Simulation summary

With r2SCAN, we obtain for LaGaGe2 [P-3m1] a color coordinate L* of 75, a CIELAB a* (+ red, − green) of 6, a CIELAB b* of -4 and a colour coordinate C* (CIELAB) of 7.